DFT-PBEsol run on trigonal Ba3HfZrSnO9 [P3m1, trigonal] finished: calculated VBM–CBM gap = 4.11 eV
r2SCAN+SOC run on SnFe3Ge2 [P6/mmm], -1.5% uniaxial strain along [11-20] finished: calculated VBM–CBM gap = 0.00 eV
DFT-HSE06 run on monoclinic FrAu2CuTe2 [C2/m, monoclinic] finished: calculated VBM–CBM gap = 1.63 eV
rev-vdW-DF2 run on tetragonal Sr3ZnIn2 [P4/mmm, tetragonal], cell parameters taken from Sr3MgIn2 finished: calculated VBM–CBM gap = 0.00 eV